First-principles data

crystal	system	theory	remark	E$_{seg}$ relative to the most stable site in bulk Mo, averaged per solute atom (negative if bound) [eV]
O at the asymmetric 33.6° grain boundary (-2 -13 5)/(-3 -3 2) (Σ33) in bcc Mo	most stable arrangement found, 5.73 solute atoms per nm²	GGA-PBEsol	not checked against measurements; a lower structure may exist	-2.71